Computed values

formula  space group  case  method  D(E) averaged from about 0.2 eV below to about 0.2 eV above EF [states/eV per atom]  average electron speed at the Fermi level [10⁵ m/s]
cubic TaTiWMo  F-43m  -  HSE06  0.968  6.401
cubic HfRuRhGa  F-43m  ε_biax = +4.5% in the (001) plane, all other strains zero  LDA (VWN)  0.161  3.923